DFT results

When MoZrCN [P4mm, No. 99] is calculated with DFT-PBEsol, the volume is 11.1 Å³/atom.
We ran DFT-r2SCAN on ordered In$_{0.2}$Ga$_{0.8}$P$_{0.2}$As$_{0.8}$ [R3m, No. 160] and found that its hole mass (harmonic mean over directions) is 0.149 m_e.
We ran rev-vdW-DF2 on TaMo2S3Se3 [Cm] (+0.5% biaxial strain in the (001) plane) and found that its density of states within about 0.2 eV of the Fermi level is 0.377 states/eV per atom, its energy relative to the unstrained cell is 0.275 meV/atom and its mean in-plane stress, positive in tension is 0.603 GPa.
We ran DFT-PBEsol on Y$_2$Al$_3$Si$_2$ [C2/m, No. 12] (biaxially strained by -1.2% in the (100) plane) and found that its density of states within about 0.2 eV of the Fermi level is 0.296 states/eV per atom, its energy relative to the unstrained cell is 3.832 meV/atom and its mean in-plane stress, positive in tension is -2.724 GPa.
We ran BLYP on CGeSi$_3$ [C2/m, No. 12] (under 16 GPa pressure) and found that its theoretical band gap is 0.00 eV.
When Sc$_5$P$_4$S [I4/mmm, No. 139] is calculated with HISS, the density of states within about 0.2 eV of the Fermi level is 0.147 states/eV per atom.
We ran DFT-r2SCAN on Cr6FeCoB4 [Amm2] (+0.8% biaxial strain in the (001) plane) and found that its density of states within about 0.4 eV of the Fermi level is 0.717 states/eV per atom, its energy relative to the unstrained cell is 2.146 meV/atom and its mean in-plane stress, positive in tension is 4.945 GPa.
We ran TM on LuIrAl [P-62m, No. 189] (biaxially strained by -3.6% in the (0001) plane) and found that its volume is 17.7 Å³/atom.
When LuPd$_4$ [I4/m, No. 87] is calculated with r²SCAN+rVV10, the volume is 16.2 Å³/atom.
When Ag$_5$Al$_6$ [Immm, No. 71] is calculated with DFT-PBEsol, the density of states within about 0.4 eV of the Fermi level is 0.325 states/eV per atom.
When SnCdSe$_2$ [P4/mmm, No. 123] is calculated with PET-OMAD-S (machine-learned potential), the volume is 24.1 Å³/atom.
We ran r²SCAN+rVV10 on TiMnSe$_8$ [P422, No. 89] and found that its density of states within about 0.2 eV of the Fermi level is 0.180 states/eV per atom.
We ran AM05 on Sc$_4$IrAg$_2$Zn [R-3m, No. 166] and found that its density of states within about 0.2 eV of the Fermi level is 0.719 states/eV per atom.
We ran vdW-DF-cx on KNaLiAg3P2 [R3m] and found that its theoretical smallest direct gap is 0.534 eV.
We ran MACE-MPA-0 (machine-learned potential) on Ti2MoIr2CoAl2 [P-4m2] and found that its energy of formation is -0.70 eV/atom.
When AuGaSe2 [Ibam] is calculated with r²SCAN+D3(BJ), the mean electron mass is 0.16 m_e.
We ran rVV10 on CuSbSeTe [R-3m, No. 166] and found that its theoretical smallest direct gap is 0.362 eV.
When hexagonal Mn3Ge [P63/mmc] (+1.5% uniaxial strain along [0001]) is calculated with LDA+SOC, the net moment is 1.52 μB/atom. When unstrained Mn3Ge (D0_22, I4/mmm) is measured, the saturation moment per atom is 0.23 μB (298 K, composition Mn3.4Ge).
We ran MACE-MPA-0 (machine-learned potential) on InGaNAs [Pmm2, No. 25] (remark: doubtful: it relaxed to a cell whose proportions differ from the given one's by over 8%) and found that its elastic Debye temperature is 230.4 K.
When Cd$_5$ZnSe$_5$Te [P3, No. 143] is calculated with Stillinger-Weber (force field), the bulk modulus is 54 GPa.
When YbI$_2$ [Pnnm, No. 58] (under +1.8% shear between [001] and [100]) is calculated with r²SCANh (remark: 4f levels left out), the theoretical smallest direct gap is 4.714 eV and the median energy of the optical transitions is 8.023 eV.
We ran DFT (LDA) on C5H4N2O3Te2 [P-1] and found that its mean electron mass is 1.57 m_e.
When Y$_2$WMoSi$_2$C [Cm, No. 8] (+2% [001] uniaxial strain, lateral dimensions fixed) is calculated with DFT-HSE06, the theoretical band gap is 0.00 eV.
We ran DFT-r2SCAN on Sr$_2$Pd$_2$Al [Fdd2, No. 43] and found that its density of states within about 0.2 eV of the Fermi level is 0.513 states/eV per atom.